α-Al2O3 (space group R-3c), Ge on Al's site next to N on O's site, charge -1, spin 1/2, about C1 symmetry, nucleus: Al with 6 O at 1.82 to 1.99 Å, 3.59 Å from the atom with the most spin
functional: PBEsol on HSE06 geometries
remark: this charge is never the stable one
e²qQ/h of ²⁷Al: -3.20 MHz
spin-up minus spin-down electron count in the atom's Voronoi cell: 0.003 electrons